First-principles data

unsupported (100) nanosheet comprising 6 cationic layers of orthorhombic Pca21-Hf0.5Zr0.5O2, P along the c axis, layer-ordered Hf/Zr with one cation species per plane, (1×2) in-plane cell, bare surfaces, 1 Mg on Hf sites and 1 O vacancy per 51 Å², dopants at the film centre / r²SCAN+rVV10 (remark: not checked against measurements; the doped film is only metastable; includes a rearrangement of a face) / Mg solution energy with rocksalt MgO as source and monoclinic HfO2 as sink: 1.575 eV per Mg
cubic indium(III) oxide, oxygen-molybdenum pair (O_i–Mo_In), charge 0, spin 1/2, on the In site with 6 O at a mean 2.19 Å, about C1 symmetry, nucleus: In with 6 O at 2.13 to 2.31 Å, 3.31 Å from the atom with the most spin / HSE06 hybrid DFT / ¹¹⁵In nuclear quadrupole coupling constant: 187 MHz / η: 0.07 / integrated spin magnetization in the atom's Voronoi volume: 0.009 electrons / net s-electron spin within the atom's projector augmented-wave sphere: 0.007 electrons / p contribution to the site's PAW-sphere spin magnetisation: 0.004 electrons / Nd↑ − Nd↓ in the atom's PAW sphere: 0.001 electrons
gaseous GaMe2(OPh), name: dimethyl(phenoxo)gallium / G0W0@ωB97X-D3(BJ)//ωB97X-D3(BJ) (remark: not checked against measurements) / BE of occupied level 20 (levels counted from the highest, degeneracies grouped): 22.7 eV / BE of occupied level 21 (levels counted from the highest, degeneracies grouped): 23.3 eV / BE of occupied level 22 (levels counted from the highest, degeneracies grouped): 26.0 eV / BE of occupied level 23 (levels counted from the highest, degeneracies grouped): 26.0 eV / BE of occupied level 24 (levels counted from the highest, degeneracies grouped): 30.6 eV
a-InZnO (In:Zn = 2:1), O atom (bonded to 3 In; 3.55 Å from the defect) at interstitial H (charge -1; as H on metal; nearest metals In at 1.8 Å, In at 1.8 Å, In at 3.2 Å, In at 3.5 Å and In at 3.6 Å) / r2SCAN meta-GGA (remark: not checked against measurements; a learned potential made the glass; usually not the lowest form at this charge; includes a lasting rearrangement of the glass; without the cell's charged background, about 0.2 eV higher per unit of positive charge; with the core hole its sign may differ) / initial-state ΔBE(O 1s) vs. the O mean in the defect-free film: -0.32 eV / initial-state ΔBE(O 1s) vs. the same atom without the defect: -0.09 eV
Mo(110) (clean), band of the antisymmetric Mo-N stretch of NH bonded to three Mo (the higher in wavenumber of 2 such; one mode per cell) at the reacting site after the step NH2* → NH* + H* (earlier: NH2 is adsorbed alone), lateral cell size 1.1 nm² / DFT (PBEsol) (remark: the product may have lower forms) / avg. bond length (stretching bonds): 2.086 angstrom
2H-WS2 (space group P63/mmc) with F replacing 2.08% of the S atoms (7.7×10²⁰ cm⁻³), bulk vdW solid, neutral dopant array, undoped-host lattice parameters from r2SCAN+rVV10, site point group m, SOC off / r²SCAN on r²SCAN+rVV10 geometries (remark: not checked against measurements; another form is close in energy, and other methods may prefer it) / calculated center of gravity of the majority-spin in-gap impurity band relative to the valence-band maximum: 0.30 eV / calculated E_min − E_VBM for the majority-spin impurity band in the gap: 0.26 eV / calculated in-gap IB maximum, E_max − Ev (majority spin): 0.32 eV / electron occupancy of the in-gap impurity band in the majority-spin channel: 100 % / weight of the majority-spin in-gap impurity states on the F site: 6 % / weight of the majority-spin in-gap impurity band on the neighbors of F: 62 %
reaction Co(iPr-amd)2(g) + 4 SiH3Cl(g) → CoSi2(s) + 2 HiPr-amd(g) + 2 SiCl2(g) + 5 H2(g), HiPr-amd: N,N'-diisopropylacetamidine, iPr-amd: N,N'-diisopropylacetamidinate / optB88-vdW//rev-vdW-DF2 (remark: this method missed its lab check, putting depositions too far uphill) / ZPE-uncorrected reaction energy (electronic energies only): -0.45 eV / thermodynamic driving force as ΔG of reaction at 200 °C, each gas at 1 bar: -3.01 eV / thermodynamic driving force as ΔG of reaction at 300 °C, each gas at 1 bar: -3.52 eV / thermodynamic driving force as ΔG of reaction at 400 °C, each gas at 1 bar: -4.03 eV
GaP:Mg (F-43m, N_Mg = 3.9×10²⁰ cm⁻³, 1.56% of Ga sites), non-SOC calculation, ordered array of neutral impurities, host at its undoped r2SCAN lattice constants / LAK on r²SCAN geometries (remark: not checked against measurements) / VBM position above EF in the charged, jellium-compensated undoped cell with the same hole count: 0.131 eV
Q³ α-cristobalite SiO2(101) surface (4.9 SiOH nm⁻²), band of the wag of CH2 bonded to C and N (mixed with the twist of CH2 bonded to C and N; 2 modes per cell) at the reacting site after the step O-SiMe3* + SiH2(NEt2)2 → O-SiH2(NEt2)* + SiMe3(NEt2) (earlier: SiMe3(NMe2) binds at O-H and loses NMe2 as HNMe2), lateral cell size 1.6 nm² / r²SCAN+rVV10 (remark: not checked against measurements; the product may have lower forms) / per-cell infrared absorption intensity for light polarized normal to the surface: 3.6 km/mol
aluminum nitride (AlN), zinc dopant on an aluminum site (Zn_Al), charge 0, spin 1/2, about C3v symmetry, nucleus: Zn with 4 N at 1.97 to 2.23 Å, part of the defect, 2.23 Å from the atom with the most spin / PBEsol on HSE06 geometries / quadrupole coupling constant of ⁶⁷Zn: 48.8 MHz / integrated spin magnetization in the atom's Voronoi volume: 0.059 electrons
antimony(III) telluride (Sb2Te3), Te primary knock-on atom (PKA), tetradymite, CN = 6 (Sb), 140-atom cell, T = 0 K, r2SCAN+rVV10 cell parameters, knock-on direction ≈3° off [11-20] and 45° off the line to a bonded neighbour, straight path missing the Te atom 4.3 Å ahead by 0.2 Å, E_PKA = 22.6 eV, single trajectory / r²SCAN molecular dynamics / displacement of the primary knock-on atom from its lattice site at 6.85 fs: 0.40 angstrom / displacement of the primary knock-on atom from its lattice site at 10.74 fs: 0.62 angstrom / displacement of the primary knock-on atom from its lattice site at 16.67 fs: 0.96 angstrom / displacement of the primary knock-on atom from its lattice site at 24.96 fs: 1.41 angstrom / displacement of the primary knock-on atom from its lattice site at 36.4 fs: 1.96 angstrom / displacement of the primary knock-on atom from its lattice site at 55.67 fs: 2.57 angstrom
gas-phase reaction Ti(NH2)2F2 + NH3 → Ti(NH2)3F + HF / collision-limit rate theory on r²SCAN-D4//ωB97X-D3(BJ) (remark: the same calculation in ωB97M-V missed its lab check on rates; no saddle was found, and the real rate may be far lower) / log10 of an upper bound on the high-pressure-limit rate coefficient in cm³ molecule⁻¹ s⁻¹ at 100 °C: -25.4 / log10 of an upper bound on the high-pressure-limit rate coefficient in cm³ molecule⁻¹ s⁻¹ at 200 °C: -22.0 / log10 of an upper bound on the high-pressure-limit rate coefficient in cm³ molecule⁻¹ s⁻¹ at 300 °C: -19.8 / log10 of an upper bound on the high-pressure-limit rate coefficient in cm³ molecule⁻¹ s⁻¹ at 400 °C: -18.2
monoclinic ZrO2 (P21/c), Si on Zr's site next to Si on Zr's site, charge -1, spin 1/2, about C1 symmetry, nucleus: Zr with 7 O at 2.03 to 2.31 Å, 5.79 Å from the atom with the most spin / PBEsol on HSE06 geometries (remark: this charge is never the stable one) / integrated spin magnetization in the atom's Voronoi volume: 0.017 electrons
GaAs(110) (clean surface), C atom (bonded to 3 H and Si; one of 2 alike) of intact adsorbed SiMe2(NMe2)2, at a coverage of 0.74/nm² / HSE06 ΔSCF on r²SCAN+rVV10 geometries (remark: not checked against measurements) / C 1s binding energy shift relative to C bonded to 3 H and one Si in gas-phase SiMe2(NMe2)2: -0.02 eV
bare tetragonal SrTiO3(001), SrO-ended, ordered monolayer of the alcohol C12H26O (R-OH → RO* + H*, R = dodecyl, H* on a surface anion), 3.3 × 10¹⁴ molecules/cm², 1 per cell / rev-vdW-DF2 (remark: this kind of calculation missed its lab check; such tilts were far too large) / tilt angle of the tails relative to the surface normal: 55 °
unmodified silver (111), ordered monolayer of the phosphonic acid C4H11O3P (R-PO(OH)2 → RPO3* + H2, R = butyl), 4.63 × 10¹⁴ molecules/cm², 1 per cell / optB88-vdW on rev-vdW-DF2 geometries (remark: not checked against measurements; noisy by about 0.05 eV) / WF of the uncoated surface: 4.78 eV
elementary step SiCl2CH3* → CH3* + SiCl2* over (Ni,Si)-terminated NiSi(010) indexed with b < a < c / optB88-vdW//rev-vdW-DF2 (remark: not checked against measurements) / ΔrE for separately adsorbed species: -0.44 eV
O-substituted AlN (P63mc, N-site dopant fraction 6.25%, dopant concentration 3.0×10²¹ cm⁻³), non-SOC calculation, ordered array of neutral impurities, host at its undoped r2SCAN lattice constants / TASK on r²SCAN geometries (remark: not checked against measurements; its carriers are neither clearly free nor bound) / host-core-aligned shift of the valence band maximum (VBM) with doping: -0.149 eV / Bloch spectral weight of the VB edge: 96 % / O share of the VB edge: 1.4 %
underdense amorphous InGaZnO4 of density 5.24 g/cm³, In atom (neighbours O at 2.05, 2.12, 2.23 and 2.26 Å; nearest metal Ga at 3.11 Å; 2.0 Å from the defect) with the most spin in its sphere at an O vacancy with one H 3.9 Å away (charge 0; as H on metal; the missing O was bonded to 1 In, 2 Ga and 1 Zn; the metals nearest to the vacant site are In at 2.0 Å, Zn at 2.3 Å, Zn at 2.4 Å, In at 2.6 Å and Zn at 3.5 Å) / r2SCAN meta-GGA (remark: not checked against measurements; a learned potential made the glass; it may ionize in a larger cell; this method's Ga and In couplings were 30 to 70% too small in two measured radicals; the isotropic part lacks core polarization; this form is never the stable one in HSE06) / a_iso(¹¹⁵In): 3222 MHz / ¹¹⁵In HFCC (smallest-magnitude principal component): 3161 MHz / second-strongest principal hyperfine coupling to the indium-115 nucleus: 3166 MHz / principal value of A(¹¹⁵In) with the largest magnitude: 3338 MHz
amorphous In-Ga-Zn-O (In:Ga:Zn = 3:1:2), Zn atom (bonded to 4 O; 3.90 Å from the defect) at an O vacancy (charge +2; the missing O was bonded to 4 In; nearest metals In at 2.3 Å, In at 2.4 Å, In at 2.5 Å, In at 2.6 Å and Ga at 3.5 Å) / HSE06 on r²SCAN geometries (remark: such values missed their lab check; a learned potential made the glass) / ⁶⁷Zn NMR quadrupolar coupling parameter C_Q: -18.8 MHz
hafnium orthosilicate (HfSiO4) (I41/amd), yttrium-silicon pair (Y_Hf–Si_Hf), charge -2, spin 1/2, about C1 symmetry, nucleus: O with 1 Si at 1.59 Å and 1 Hf at 2.08 Å, 2.72 Å from the atom with the most spin / r²SCAN on HSE06 geometries (remark: in a test radical the isotropic part was over 25% off the all-electron value) / ¹⁷O isotropic hyperfine coupling constant: -69.0 MHz / anisotropic part b of the ¹⁷O hyperfine interaction (A∥ = a_iso + 2b): -5.42 MHz
gaseous MoCl4(OMe), name: tetrachloro(methoxo)molybdenum / G0W0@ωB97X-D3(BJ)//ωB97X-D3(BJ) (remark: not checked against measurements) / BE of occupied level 13 (levels counted from the highest, degeneracies grouped): 14.0 eV / BE of occupied level 14 (levels counted from the highest, degeneracies grouped): 14.4 eV / BE of occupied level 15 (levels counted from the highest, degeneracies grouped): 17.3 eV / BE of occupied level 16 (levels counted from the highest, degeneracies grouped): 17.8 eV / BE of occupied level 17 (levels counted from the highest, degeneracies grouped): 23.8 eV / BE of occupied level 18 (levels counted from the highest, degeneracies grouped): 24.3 eV
alpha-aluminum oxide (R-3c), carbon interstitial defect (C_i), charge state -2, free-carrier scattering neglected, defect concentration 1 × 10²⁰ cm⁻³, T = 300 K, RTA / HSE06 (partly with r²SCAN force constants) + T-matrix and Boltzmann transport (remark: the same calculation in r2SCAN missed its lab check on dopants that give free carriers; the defect's scattering is probably a little low) / phonon frequency f_50 at 50% of the accumulated κph: 4.1 THz / phonon mean free path Λ corresponding to a normalized cumulative thermal conductivity of 50%: 38 nm
zinc interstitial near the heterointerface of an amorphous Al2O3 film on amorphous InGaZn4O7, 1.9 Å into the amorphous InGaZn4O7 from interface 1, bonded to 4 O at charge +2, Fermi level at the VBM of amorphous InGaZn4O7, against hcp Zn / HSE06 hybrid DFT (remark: one site in one model; includes a wider rearrangement of the stack; the defect moves or rebonds away from this site; a hybrid's energy for a metal is a doubtful reference; not checked against measurements) / E_form(q = +2): -4.53 eV